DFT results

At the optB88-vdW//rev-vdW-DF2 level, the reaction CoCp(CO)2* → Co(cyclo[CCHCHCHCH])(CO)2* + H* on Co/Si-terminated CoSi(100) precovered with 1.9 (Cp) per nm² (lateral cell area: 1.56 nm²) (remark: the same calculation in rev-vdW-DF2 missed its lab check on clean surfaces' barriers) shows an ETS − E(gas-phase reactant) of -1.64 eV and a transition-state destabilization relative to the clean surface, both energies referenced to the gas (positive = less stable) of 0.38 eV.
According to r²SCAN+rVV10//rev-vdW-DF2, the reaction Mo(CH2CHCH2)Cp(CO)2* → Mo(CH2CCH2)Cp(CO)2* + H* on Mo(321) precovered with 10.8 NH per nm² (lateral cell area: 1.67 nm²) (remark: the same calculation in rev-vdW-DF2 missed its lab check on clean surfaces' barriers) has an ETS − E(gas-phase reactant) of 0.33 eV.
According to optB88-vdW//rev-vdW-DF2, the reaction (CH3)3CNH2* → CH3C(CH2)(CH3)NH2* + H* on Rh(111) precovered with 1.9 (EtCp) per nm² (1.57 nm² cell) (remark: the same calculation in rev-vdW-DF2 missed its lab check on clean surfaces' barriers; any barrier to entering the layer is left out) has an ETS − E(gas-phase reactant) of -0.34 eV.
According to RPBE//rev-vdW-DF2, RuCl2(CO)3* → RuCl(CO)3* + Cl* on Ru(0001) precovered with 7.9 NH/nm² (lateral cell area: 1.02 nm²) (remark: the barrier may be too high, as the path starts above the reactants' lowest state; the layer rearranges into a higher form than its reference, and a lower one may exist) has an ETS − E(gas-phase reactant) of 0.05 eV and a transition-state destabilization relative to the clean surface, both energies referenced to the gas (positive = less stable) of 2.74 eV.
At the RPBE//rev-vdW-DF2 level, the reaction HI* → H* + I* on Si-terminated tetragonal WSi2(112) precovered with 4.8 Cl per nm² (1.24 nm² cell) (remark: any barrier to entering the layer is left out) shows an ETS − E(gas-phase reactant) of 1.01 eV.
According to optB88-vdW//rev-vdW-DF2, SiH3CH3(ads) → SiH2CH3(ads) + H(ads) on Si-terminated NbSi2(10-12), CH3-precovered at 7.8 nm⁻² (lateral cell area: 1.53 nm²) (remark: the same calculation in rev-vdW-DF2 missed its lab check on clean surfaces' barriers; the barrier may be far too high, as the path may not begin at the reactant's lowest pose; the surface itself rearranges; the layer rearranges into a higher form than its reference, and a lower one may exist; may include a further rebuilding of the surface; any barrier to entering the layer is left out) has an ETS − E(gas-phase reactant) of 0.24 eV.
At the r²SCAN+rVV10//rev-vdW-DF2 level, the reaction TiCpCl3* → Ti(cyclo[CCHCHCHCH])Cl3* + H* on Al-terminated Al3Ti(110) precovered with 17.1 Al per nm² (lateral cell area: 1.4 nm²) (remark: the same calculation in rev-vdW-DF2 missed its lab check on clean surfaces' barriers; the surface itself rearranges; the barrier may be too low, as DFT didn't follow the whole path; DFT didn't follow the whole path) shows an ETS − E(gas-phase reactant) of 0.21 eV and a transition-state destabilization relative to the clean surface, both energies referenced to the gas (positive = less stable) of 0.30 eV.
At the RPBE//rev-vdW-DF2 level, the cleavage of adsorbed SiH2Br2 into adsorbed SiHBr2 and one H adatom on the Si-terminated (021) face of TiSi2 in the C49 structure (lattice constants ordered a < c < b) (remark: the path may rise further; only an estimate, as no saddle converged) shows an ETS − E(gas-phase reactant) of 0.85 eV.
According to RPBE//rev-vdW-DF2, SiH3N(CH3)2* dissociation to N(CH3)2* and SiH3* on the Si-terminated NiSi2(111) surface at a precoverage of 8.7 Cl nm⁻² (lateral cell area: 1.15 nm²) (remark: the surface itself rearranges) has an ETS − E(gas-phase reactant) of 4.77 eV.
According to rev-vdW-DF2, the reaction Al(N(CH3)2)3* → Al(N(CH3)2)2* + N(CH3)2* on Al-terminated θ-CuAl2(001) precovered with 2.2 acac per nm² (1.83 nm² cell, acac: acetylacetonate) (remark: this method missed its lab check on clean surfaces' barriers; the layer has a lower arrangement that the search missed; the surface itself rearranges; the layer rearranges into a higher form than its reference, and a lower one may exist) has an ETS − E(gas-phase reactant) of 0.20 eV and a transition-state destabilization relative to the clean surface, both energies referenced to the gas (positive = less stable) of 2.01 eV.
According to r²SCAN+rVV10//rev-vdW-DF2, the reaction Ir(CH2CHCH2)3* → Ir(CH2CHCH2)2(CH2CHCH)* + H* on Ir(111) precovered with 3.1 CH2CHCH2 per nm² (1.61 nm² cell) (remark: the same calculation in rev-vdW-DF2 missed its lab check on clean surfaces' barriers; the barrier may be far too high, as the path may not begin at the reactant's lowest pose; any barrier to entering the layer is left out) has an ETS − E(gas-phase reactant) of -0.67 eV.
At the RPBE//rev-vdW-DF2 level, the reaction AlH2(EtCp)* → AlH(EtCp)* + H* on Al-terminated Ni2Al3(10-11) (remark: the top lies below the separated reactants or products) shows an ETS − E(gas-phase reactant) of -1.27 eV.
At the optB88-vdW//rev-vdW-DF2 level, the dissociation of adsorbed HCl into adsorbed Cl and H on the Si-terminated Mo3Si(110) surface precovered with 8.9 C per nm² (lateral cell area: 1.35 nm²) (remark: the same calculation in rev-vdW-DF2 missed its lab check on clean surfaces' barriers; the surface itself rearranges; may include a further rebuilding of the surface; any barrier to entering the layer is left out) shows an ETS − E(gas-phase reactant) of -0.08 eV.
At the rev-vdW-DF2 level, the reaction Al(C2H5)3* → Al(C2H5)2* + C2H5* on Al/Ni-terminated NiAl(110) precovered with 3.0 (EtCp) per nm² (lateral cell area: 1.64 nm²) (remark: this method missed its lab check on clean surfaces' barriers) shows an ETS − E(gas-phase reactant) of 0.44 eV.
At the RPBE//rev-vdW-DF2 level, the reaction Ni(acac)2* → Ni(CH3C(O)CHC(CH2)O)(acac)* + H* on Ni/Si-terminated NiSi(111) precovered with 5.2 Cl per nm² (1.54 nm² cell, acac: acetylacetonate) (remark: the layer rearranges into a higher form than its reference, and a lower one may exist; the search may have missed a lower arrangement of the layer; any barrier to entering the layer is left out) shows an ETS − E(gas-phase reactant) of 3.13 eV.
At the r²SCAN+rVV10//rev-vdW-DF2 level, the reaction Si2H6* → SiH3SiH2* + H* on Si-terminated tetragonal MoSi2(112) precovered with 4.8 Cl per nm² (1.24 nm² cell) (remark: the same calculation in rev-vdW-DF2 missed its lab check on clean surfaces' barriers; the surface itself rearranges; the layer rearranges into a higher form than its reference, and a lower one may exist; any barrier to entering the layer is left out; only an estimate, as no saddle converged) shows an ETS − E(gas-phase reactant) of -0.08 eV.
At the RPBE//rev-vdW-DF2 level, H loss from adsorbed AlH(CH3)2 to give Al(CH3)2* and H* on the Al/Ir termination of IrAl(110) after preadsorption of 7.8 Cl atoms nm⁻² (lateral cell area: 1.02 nm²) (remark: the saddle has no imaginary mode on a rigid slab; the layer rearranges into a higher form than its reference, and a lower one may exist; any barrier to entering the layer is left out; the saddle is mainly another motion than the bond's breaking) shows an ETS − E(gas-phase reactant) of -0.46 eV.
At the RPBE//rev-vdW-DF2 level, the reaction Ru(EtCp)2* → Ru(EtCp)* + (EtCp)* on Al-terminated RuAl(100) precovered with 14.9 Al per nm² (1.61 nm² cell) (remark: the barrier may be too high, as the path starts above the reactants' lowest state; the layer is metastable; the path may rise further; only an estimate, as no saddle converged) shows an ETS − E(gas-phase reactant) of 2.92 eV.
According to r²SCAN+rVV10//rev-vdW-DF2, the elementary step Ta(CH3)3Cl2* → Ta(CH2)(CH3)2Cl2* + H* on the Al termination of Al3Ta(110) at 17.9 nm⁻² Ta precoverage (lateral cell area: 1.4 nm²) (remark: the same calculation in rev-vdW-DF2 missed its lab check on clean surfaces' barriers) has an ETS − E(gas-phase reactant) of -6.04 eV.